DFT results

CaAl₂S₄ (calcium thioaluminate) [I422, tetragonal]; DFT-r2SCAN (remark: doubtful); mean electron mass 0.56 m_e
La₃YO [Pm-3m, cubic]; sX-LDA (remark: doubtful); density of states within about 0.2 eV of the Fermi level 0.708 states/eV per atom
PtAg2Zn3 [P4/mmm]; PET-MAD-S 1.6 (machine-learned potential); shear modulus (Hill average) 35.82 GPa; Young's modulus (Hill average) 96.19 GPa; elastic constant C11 163.3 GPa; elastic constant C12 75.11 GPa; elastic constant C13 89.47 GPa; elastic constant C33 104.2 GPa
thortveitite-type scandium pyrosilicate; r2SCAN+D3(BJ)-ATM (remark: without LO-TO splitting); top optical phonon 1166 cm-1
Y3HfCu2 [P4/mmm]; optPBE-vdW; density of states within about 0.2 eV of the Fermi level 0.957 states/eV per atom
fluorite-type cobalt disilicide, +2% (001) biaxial strain; DFT-PBEsol; resistivity from phonons at 300 K (in the basal plane) 9.704 μΩ cm; resistivity from phonons at 300 K (along c) 10.51 μΩ cm; electron-phonon coupling constant λ 0.401; electrons' mean free path at 300 K 9.999 nm; vs measured: unstrained CoSi2 (Fm-3m): resistivity 17.2 μΩ cm (single crystal, 298 K, high residual resistivity from defects); unstrained CoSi2 (fluorite, Fm-3m): resistivity 15 μΩ cm (298 K, approximate)
Ba₂V₃O₉ [P2₁, monoclinic], ε = +2.25% along [001], all other strain components zero; DFT-PBEsol; net moment 0.07 μB/atom
Hg4MgSe2Te3 [Imm2]; DFT-PBEsol (remark: without LO-TO splitting); top optical phonon 266 cm-1